We ran rev-vdW-DF2 on NH₃ on Ru(101̄1) (slab area 0.93 × 10⁻¹⁴ cm² per cell) (remark: at best metastable in rev-vdW-DF2) and found that its work function Φ at 7.6 nm⁻² is 2.33 eV and its average net Bader charge on each adsorbate at 7.6 nm^-2 is -0.03 e.